Calculated properties

CrNiRh₆ (P4/mmm)
functional: r²SCAN
atomic volume: 13.3 Å^3/atom

Rh3CuB2 (Ibam)
functional: r²SCAN
atomic volume: 11.5 Å^3/atom

VFeCo2 (R-3m)
functional: r²SCAN
atomic volume: 11.3 Å^3/atom

C₁₂H₂₀Cl₂N₂O₂Pd (P2₁)
functional: r2SCAN+rVV10
atomic volume: 9.6 Å^3/atom

TiCrMn₂ (P4/mmm)
functional: r²SCAN
atomic volume: 14.3 Å^3/atom

RbCrH₂F₆ (C2/c)
functional: r2SCAN+U+rVV10
atomic volume: 13.1 Å^3/atom

La₃Ru₂Ge₄ (C2/m)
functional: r²SCAN
atomic volume: 22.4 Å^3/atom

CaAlGe (P6̄m2)
functional: r²SCAN
atomic volume: 22.7 Å^3/atom

Co₇Pt₆ (R3̄m)
functional: r²SCAN
atomic volume: 13.1 Å^3/atom

Sr₂PdCu₆Si (R3̄m)
functional: r²SCAN
atomic volume: 18.6 Å^3/atom

Ba2ZnZrSe5 (Cmc21)
functional: r2SCAN+rVV10
atomic volume: 27.8 Å^3/atom

Ba₂SrAg (P2₁2₁2₁)
functional: r²SCAN
atomic volume: 48.2 Å^3/atom